Simulation summary

FeIn₂S₄ (iron indium sulfide) [I4̄2m] by r2SCAN -> net magnetic moment μ 0.57 μB/atom
intermetallic Mg₂TiAu₃(110) surface [P4/mmm], film thickness 8.9 Å by r2SCAN -> net magnetic moment μ 0.21 μB/atom
BaSrOsRhO₆ [R3] by WC -> net magnetic moment μ 0.27 μB/atom
clinopyroxene CaFeGe₂O₆(001) surface, film thickness 10.4 Å by r2SCAN -> net magnetic moment μ 0.40 μB/atom
BaSrCuGe (barium strontium copper germanide), (112̄0)-oriented film, thickness: approx. 9 Å, indexing: ordered cell, substitution: La for outermost Ba by PBEsol -> net magnetic moment μ 0.06 μB/atom
intermetallic MnAu₃, (100)-oriented film, thickness ~8 Å, Ag replacing the outermost Au atoms by HSE06 -> net magnetic moment μ 1.12 μB/atom
VOF(100) surface [Pnma], film thickness 10.5 Å by HSE06 -> net magnetic moment μ 0.67 μB/atom
Mn6Ge2P [P-62m], (10-10) surface, 16.4 Å film by HSEsol -> net magnetic moment μ 2.27 μB/atom
Nb2Mn2Ru2AlGa [P-4m2] by r2SCAN -> net magnetic moment μ 0.25 μB/atom
intermetallic Ti₂CrIr [Fm3̄m] by mBEEF -> net magnetic moment μ 0.20 μB/atom
YRuCo2Ga4 [R-3m], (10-10) surface, 3.5 Å film by PBEsol -> net magnetic moment μ 0.19 μB/atom
La₂CoAlO₆ (lanthanum cobalt aluminum oxide) [R3̄], (112̄0) facet, film thickness 5.4 Å by HISS -> net magnetic moment μ 0.40 μB/atom